First-principles data

- H/Ge(100)-(2×1) with H-Ge-Ge-H dimers, etch step (*Ge)GeCl3 → *GeCl + GeCl2(g) (GeCl2 leaving; once the site has reacted with 2 HCl), A$_{cell}$ = 1.28 nm²: r2SCAN+rVV10 (remark: may include the relief of strain in an etched pit) d(Ge–Cl) of the new bond in the product 2.24 angstrom